Simulation summary

Formula & Space group & Case & Theory & Remark & Bulk modulus B [GPa] \\
\hline
Ca2CN2H2 & P-3m1 & - & r²SCAN & - & 59 \\
Ba₄Ge & I4/m & - & PET-OMAD-S (machine-learned potential) & - & 11 \\
MgSn₂Cl₆ & C2/m & - & r2SCAN+rVV10 & - & 19 \\
YRh₂GaSn & P4/nmm & - & GGA-PBEsol & - & 134 \\
RuAs₄ & C222₁ & - & LDA & - & 130 \\
Sc₄SnSe₃ & Cmmm & lattice parameters set to Sc₄GeSe₃ values & GGA-PBEsol & - & 100 \\
VAu₃ & Pm3̄m & lattice parameters set to VPt₃ values & r²SCAN & doubtful & 301 \\
Hf₂ZnNi₃Al₂ & P3m1 & - & MACE-MPA-0 (machine-learned potential) & - & 146 \\
C13H6F4O4Se & P212121 & - & HSE06+D3(BJ) & - & 9 \\
FeMg₆Ge₂ & P6̄2m & - & GGA-PBEsol & - & 56 \\
Y₂IrZn & P4/mmm & - & r²SCAN & - & 90 \\
Fe₇Ir & P4/mmm & - & PET-OMat-S (machine-learned potential) & - & 147 \\
Mo₃Co₂Cu₃ & R32 & - & GGA-PBEsol & - & 214 \\
Sc₆Cu₂ZnAg₃ & I4mm & - & GGA-PBEsol & - & 92 \\
TiAgGa & P63/mmc & - & GGA-PBEsol & - & 126 \\
ZrCd3 & Pm-3m & - & MACE-MPA-0 (machine-learned potential) & - & 70 \\